With PET-OMat-S (machine-learned potential), we obtain for the Mg-Fe-Pd-Pt compound MgFePdPt in Pmma (Pmma configuration, 100% heteroatomic pairs) an energy difference ΔE with respect to the Pmmm ordered configuration of -5.657 meV/atom. With RPA@r²SCAN, we obtain for HfZr2TiN4 in Pmm2 an energy difference ΔE with respect to the Pmmm ordered configuration of -8.934 meV/atom. Calculations on ordered Mg₀.₅Cd₀.₅B₂ in Cm with r²SCAN+D4 (remark: doubtful: it includes the strain energy of another functional's geometry) yield an energy difference ΔE with respect to the Pmmm ordered configuration of -3.080 meV/atom. With DFT-PBEsol, we obtain for ordered PbS₀.₂₅Se₀.₂₅Te₀.₅ in Pmm2 an energy difference ΔE with respect to the Pmmm ordered configuration of -32.87 meV/atom.